{"formula": "diamond-cubic germanium", "case": "iron at an interstitial site, defect conc. 1E20/cm³, zero charge, 2 unpaired e⁻", "xc": "r2SCAN + T-matrix and Boltzmann transport", "remark": "this method missed its lab check; leaves out scattering by the defect's spin or reorientation; sensitive to a small gap between the defect's levels", "average rate of phonon scattering by defects at 0.5 THz from bond-stiffness changes alone [ns⁻¹]": 0.016, "average rate of phonon scattering by defects at 1 THz from bond-stiffness changes alone [ns⁻¹]": 0.28, "average rate of phonon scattering by defects at 1.5 THz from bond-stiffness changes alone [ns⁻¹]": 2.5, "average rate of phonon scattering by defects at 2 THz from bond-stiffness changes alone [ns⁻¹]": 32, "average rate of phonon scattering by defects at 3 THz from bond-stiffness changes alone [ns⁻¹]": 25, "average rate of phonon scattering by defects at 4 THz from bond-stiffness changes alone [ns⁻¹]": 17}
{"formula": "alpha-gallia", "case": "copper at an interstitial site, charge +1, defect conc. 1E20 cm-3, w/o free-carrier scattering", "xc": "r2SCAN + T-matrix and Boltzmann transport", "remark": "this method missed its lab check on dopants that give free carriers; the defect's scattering is probably a little low; rough, as an atom is too loosely held to be harmonic", "average rate of phonon scattering by defects at 1.5 THz from bond-stiffness changes alone [ns⁻¹]": 3.9, "average rate of phonon scattering by defects at 2 THz from bond-stiffness changes alone [ns⁻¹]": 69, "average rate of phonon scattering by defects at 3 THz from bond-stiffness changes alone [ns⁻¹]": 86, "average rate of phonon scattering by defects at 4 THz from bond-stiffness changes alone [ns⁻¹]": 100, "average rate of phonon scattering by defects at 6 THz from bond-stiffness changes alone [ns⁻¹]": 110, "average rate of phonon scattering by defects at 8 THz from bond-stiffness changes alone [ns⁻¹]": 160}
{"formula": "wurtzite aluminium nitride", "sg": "P63mc", "case": "zirconium replacing aluminum, 1 × 10^20 defects per cm^3, each with charge -1 and 2 unpaired electrons, no phonon scattering by free carriers", "xc": "PBEsol (partly with r2SCAN force constants) + T-matrix and Boltzmann transport", "remark": "the same calculation in r2SCAN missed its lab check on dopants that give free carriers; the defect's scattering is probably a little low; leaves out scattering by the defect's spin or reorientation; from a small supercell, whose images affect the defect strongly", "average rate of phonon scattering by defects at 2 THz from bond-stiffness changes alone [ns⁻¹]": 1.3, "average rate of phonon scattering by defects at 3 THz from bond-stiffness changes alone [ns⁻¹]": 8.9, "average rate of phonon scattering by defects at 4 THz from bond-stiffness changes alone [ns⁻¹]": 52, "average rate of phonon scattering by defects at 6 THz from bond-stiffness changes alone [ns⁻¹]": 160, "average rate of phonon scattering by defects at 8 THz from bond-stiffness changes alone [ns⁻¹]": 130, "average rate of phonon scattering by defects at 12 THz from bond-stiffness changes alone [ns⁻¹]": 110}
{"formula": "wurtzite BeO", "sg": "P63mc", "case": "interstitial N, charge -1, no free-carrier scattering, 1e20 defects/cm³", "xc": "HSE06 (partly with r2SCAN force constants) + T-matrix and Boltzmann transport", "remark": "the same calculation in r2SCAN missed its lab check on dopants that give free carriers; the defect's scattering is probably a little low", "average rate of phonon scattering by defects at 3 THz from bond-stiffness changes alone [ns⁻¹]": 2.6, "average rate of phonon scattering by defects at 4 THz from bond-stiffness changes alone [ns⁻¹]": 9.8, "average rate of phonon scattering by defects at 6 THz from bond-stiffness changes alone [ns⁻¹]": 160, "average rate of phonon scattering by defects at 8 THz from bond-stiffness changes alone [ns⁻¹]": 160, "average rate of phonon scattering by defects at 12 THz from bond-stiffness changes alone [ns⁻¹]": 120, "average rate of phonon scattering by defects at 16 THz from bond-stiffness changes alone [ns⁻¹]": 130}
{"formula": "rutile SnO2", "sg": "P42/mnm", "case": "Se on O's site, neutral, Se relaxed off the site, 1e20 defects/cm³", "xc": "PBEsol (partly with r2SCAN force constants) + T-matrix and Boltzmann transport", "remark": "the same calculation in r2SCAN missed its lab check", "average rate of phonon scattering by defects at 1.5 THz from bond-stiffness changes alone [ns⁻¹]": 1.8, "average rate of phonon scattering by defects at 2 THz from bond-stiffness changes alone [ns⁻¹]": 9.3, "average rate of phonon scattering by defects at 3 THz from bond-stiffness changes alone [ns⁻¹]": 73, "average rate of phonon scattering by defects at 4 THz from bond-stiffness changes alone [ns⁻¹]": 68, "average rate of phonon scattering by defects at 6 THz from bond-stiffness changes alone [ns⁻¹]": 89, "average rate of phonon scattering by defects at 8 THz from bond-stiffness changes alone [ns⁻¹]": 120}
{"formula": "cubic boron monoarsenide", "sg": "F-43m", "case": "molybdenum replacing boron, 1 × 10²⁰ cm⁻³ neutral defects, each with 1 unpaired spin", "xc": "HSE06 (partly with r2SCAN force constants) + T-matrix and Boltzmann transport", "remark": "the same calculation in r2SCAN missed its lab check; leaves out scattering by the defect's spin or reorientation; rough, as its electronic state depends on the k-points", "average rate of phonon scattering by defects at 1.5 THz from bond-stiffness changes alone [ns⁻¹]": 0.59, "average rate of phonon scattering by defects at 2 THz from bond-stiffness changes alone [ns⁻¹]": 2.0, "average rate of phonon scattering by defects at 3 THz from bond-stiffness changes alone [ns⁻¹]": 18, "average rate of phonon scattering by defects at 4 THz from bond-stiffness changes alone [ns⁻¹]": 160, "average rate of phonon scattering by defects at 6 THz from bond-stiffness changes alone [ns⁻¹]": 78, "average rate of phonon scattering by defects at 8 THz from bond-stiffness changes alone [ns⁻¹]": 41}
{"formula": "4H-SiC", "sg": "P63mc", "case": "Er on Si's site, 4H polytype, quasi-cubic (k) Si site, charge +1, 2 unpaired electrons, no free-carrier scattering, 1e20 defects/cm³", "xc": "PBEsol (partly with r2SCAN force constants) + T-matrix and Boltzmann transport", "remark": "the same calculation in r2SCAN missed its lab check on dopants that give free carriers; the defect's scattering is probably a little low; leaves out scattering by the defect's spin or reorientation; rough, as its electronic state depends on the k-points; sensitive to a small gap between the defect's levels", "average rate of phonon scattering by defects at 2 THz from bond-stiffness changes alone [ns⁻¹]": 1.2, "average rate of phonon scattering by defects at 3 THz from bond-stiffness changes alone [ns⁻¹]": 9.1, "average rate of phonon scattering by defects at 4 THz from bond-stiffness changes alone [ns⁻¹]": 78, "average rate of phonon scattering by defects at 6 THz from bond-stiffness changes alone [ns⁻¹]": 180, "average rate of phonon scattering by defects at 8 THz from bond-stiffness changes alone [ns⁻¹]": 110, "average rate of phonon scattering by defects at 12 THz from bond-stiffness changes alone [ns⁻¹]": 80}
{"formula": "diamond cubic elemental silicon", "sg": "Fd-3m", "case": "substitutional nickel, 1 × 10²⁰ cm⁻³ defects in the -1 charge state, 1 unpaired electron each, excluding scattering by free carriers", "xc": "r2SCAN + T-matrix and Boltzmann transport", "remark": "this method missed its lab check on dopants that give free carriers; leaves out scattering by the defect's spin or reorientation; rough, as its electronic state depends on the k-points; sensitive to a small gap between the defect's levels", "average rate of phonon scattering by defects at 1 THz from bond-stiffness changes alone [ns⁻¹]": 2.9, "average rate of phonon scattering by defects at 1.5 THz from bond-stiffness changes alone [ns⁻¹]": 29, "average rate of phonon scattering by defects at 2 THz from bond-stiffness changes alone [ns⁻¹]": 330, "average rate of phonon scattering by defects at 3 THz from bond-stiffness changes alone [ns⁻¹]": 230, "average rate of phonon scattering by defects at 4 THz from bond-stiffness changes alone [ns⁻¹]": 130, "average rate of phonon scattering by defects at 6 THz from bond-stiffness changes alone [ns⁻¹]": 110}
{"formula": "diamond (carbon)", "case": "copper at an interstitial site, 1 × 10²⁰ cm⁻³ defects in the -2 charge state, 1 unpaired electron each, excluding scattering by free carriers", "xc": "HSE06 (partly with r2SCAN force constants) + T-matrix and Boltzmann transport", "remark": "the same calculation in r2SCAN missed its lab check on dopants that give free carriers; leaves out scattering by the defect's spin or reorientation; from a small supercell, whose images affect the defect strongly", "average rate of phonon scattering by defects at 4 THz from bond-stiffness changes alone [ns⁻¹]": 1.6, "average rate of phonon scattering by defects at 6 THz from bond-stiffness changes alone [ns⁻¹]": 9.9, "average rate of phonon scattering by defects at 8 THz from bond-stiffness changes alone [ns⁻¹]": 43, "average rate of phonon scattering by defects at 12 THz from bond-stiffness changes alone [ns⁻¹]": 200, "average rate of phonon scattering by defects at 16 THz from bond-stiffness changes alone [ns⁻¹]": 260, "average rate of phonon scattering by defects at 24 THz from bond-stiffness changes alone [ns⁻¹]": 190}
{"formula": "monoclinic hafnium dioxide", "sg": "P21/c", "case": "cobalt replacing hafnium, 1 × 10^20 defects per cm^3, each with charge -2 and 3 unpaired electrons, no phonon scattering by free carriers", "xc": "HSE06 (partly with r2SCAN force constants) + T-matrix and Boltzmann transport", "remark": "the same calculation in r2SCAN missed its lab check on dopants that give free carriers; the defect's scattering is probably a little low; leaves out scattering by the defect's spin or reorientation; the host's anharmonic force constants fit less well than usual", "average rate of phonon scattering by defects at 1.5 THz from bond-stiffness changes alone [ns⁻¹]": 5.6, "average rate of phonon scattering by defects at 2 THz from bond-stiffness changes alone [ns⁻¹]": 60, "average rate of phonon scattering by defects at 3 THz from bond-stiffness changes alone [ns⁻¹]": 82, "average rate of phonon scattering by defects at 4 THz from bond-stiffness changes alone [ns⁻¹]": 63, "average rate of phonon scattering by defects at 6 THz from bond-stiffness changes alone [ns⁻¹]": 79, "average rate of phonon scattering by defects at 8 THz from bond-stiffness changes alone [ns⁻¹]": 79}